PW91 predicts that AlN (sheared by +3.6% between the [0001] and [11-20] axes) has an electron effective mass of 0.29 m_e.